MnCo2Sn (space group Fm-3m), Bi substituting for Sn, 1 in 8 by BEEF-vdW (remark: doubtful) -> net spin magnetic moment per cell 41.18 Bohr magnetons
orthorhombic In1 Zr5 (space group Cmmm), (0 1 0) face, film thickness 13.6 Å by HSE06 -> DOS near EF (about ±0.2 eV) 1.162 states/eV per atom
tetragonal Fe1 Ge1 Mg2 Rh4 (space group P4/mmm), neutral Rh_Mg (site 2 of 2), 32-atom supercell by r2SCAN -> DOS near EF (about ±0.4 eV) 0.341 states/eV per atom, spin polarization near the Fermi level -15.98 %, net spin magnetic moment per cell 20.5 Bohr magnetons, maximum site-projected spin moment 3.556 Bohr magnetons
triclinic Ge1 Mn1 O5 Y1 (space group P-1), Al_Ge, on 1 of 4 sublattice sites by r2SCAN -> net spin magnetic moment per cell 1 Bohr magnetons, maximum site-projected spin moment 3.340 Bohr magnetons
orthorhombic Al6 Cu1 Ti1 (space group Cmmm), neutral Cᵢ, 32-atom supercell by HISS -> DOS near EF (about ±0.4 eV) 0.272 states/eV per atom
orthorhombic Al2 La3 O9 Ti1 (space group Cmmm), neutral V_O (site 2 of 4), 30-atom supercell by HSE06 -> DOS near EF (about ±0.4 eV) 0.002 states/eV per atom, net spin magnetic moment per cell 2 Bohr magnetons, maximum site-projected spin moment 0.677 Bohr magnetons
rhombohedral I3 In1 Sn1 (space group R-3) by PBEsol -> heat of formation -0.64 eV/atom
orthorhombic As2 Ga3 Sb1 (space group Cmc2₁), (1 1 0) face, film thickness 8.1 Å by PBEsol -> CBM depth below vacuum 3.83 eV
trigonal Al2 H2 Sr1 (space group P-3m1) by PBEsol -> heat of formation -0.33 eV/atom
tetragonal Hf1 Ni2 Si2 (space group I4/mmm) by SG4 -> DOS near EF (about ±0.4 eV) 0.549 states/eV per atom
tetragonal Ag2 Hg1 S4 Si1 (space group I-42m), In_Hg, on 1 of 4 sublattice sites by r2SCAN+D3(BJ)-ATM (remark: doubtful) -> net spin magnetic moment per cell 0.467 Bohr magnetons, maximum site-projected spin moment 0.112 Bohr magnetons
Ag2ZnIn2S5 (space group Cm), (010) surface, 4.0 Å film by r2SCAN -> computed band gap 1.72 eV
monoclinic Sn5 Sr1 Te6 (space group C2/m), Ga_Sn (site 3 of 3), on 1 of 15 sublattice sites by PBEsol (remark: doubtful) -> energy of substitution 0.43 eV
tetragonal Al1 Nb2 Ru3 (space group P4/mmm), neutral Nb_Ru (8-fold site), 24-atom host supercell, chemical potentials taken from the elemental phases by PET-OMAD-S (machine-learned potential) -> formation energy E_f -0.08 eV
Pd3Ag (space group Pm-3m), (111) surface, 6.8 Å film by rMS-RPBEl (remark: doubtful) -> DOS near EF (about ±0.2 eV) 1.281 states/eV per atom
orthorhombic Au5 Ga1 Sc6 (space group Cmmm), (0 1 0) face, film thickness 14.3 Å by HISS -> work function 3.84 eV